Formula; Symmetry; Functional; net magnetization [μ_B/atom]
tetragonal Ga24Nb7Ti; P4/mmm, #123; r2SCAN meta-GGA; 0.00
γ-CuBr; F-43m, #216; r2SCAN meta-GGA; 0.00